DFT results

aluminum vanadate (AlVO4) (space group C2/m), O self-interstitial (O_{i}); DFT-HSE06; (2+/+) CTL above the VBM: 1.06 eV; (2+/+) CTL below the CBM: 2.81 eV; (+/0) CTL above the VBM: 1.75 eV; donor ionization energy (+/0): 2.12 eV; (0/2-) CTL above the VBM: 2.26 eV; (0/2-) CTL below the CBM: 1.61 eV
Sr3Mn2O7 (space group I4/mmm), (001) surface, ending in O over Sr, from the bulk band edges; DFT-HSE06; E_vac − E_CBM: 2.2 eV
HfZrO4 (space group Pc), F on O's site next to Si on Hf's site, an ordered alloy; DFT-r2SCAN (remark: some electrons of F_O–Si_Hf(-2) may be the host's own); (-/2-) CTL above the VBM: 4.20 eV
BaCaMgAsP (space group Cmc21), O on P's site, in the growth that favours it most; r2SCAN+rVV10 with HSE06 band edges; defect formation energy with EF halfway between the VBM and CBM: 1.69 eV
TiGeO4 (space group Cmmm), Ge self-interstitial (Ge_{i}); r2SCAN with HSE06 band edges (remark: further charges may be stable); (4+/3+) CTL above the VBM: 2.39 eV; (4+/3+) CTL below the CBM: 0.50 eV
CrBa5N5 (001) (space group C2/m), terminated by Ba over N, from the bulk band edges; r2SCAN+rVV10; IP: 2.6 eV
Sr3B6O11F2 (space group P2_1), vacant F site (VF), site 2a at 0.34 0.44 0.9; r2SCAN with HSE06 band edges (remark: further charges may be stable); no-phonon line energy for hole trapping by the defect in charge state 0: 5.10 eV; lattice relaxation energy for hole capture by the 0 charge state: 1.09 eV; mean phonon energy Eph for capture of a hole by the 0 charge state: 53 meV; lower-bound estimate of the Huang–Rhys parameter S for hole trapping in charge state 0: 20.6; classical hole capture barrier (q = 0): 3.67 eV; Eem (radiative h⁺ capture, initial charge 0): 4.01 eV
monoclinic hafnium oxide (space group P2_1/c), N–C complex (NO–CO); PBE0 (remark: a level of C_O–N_O may be missing); (3+/2+) CTL above the VBM: 3.25 eV; (2+/+) CTL above the VBM: 3.59 eV; (+/3-) CTL above the VBM: 4.08 eV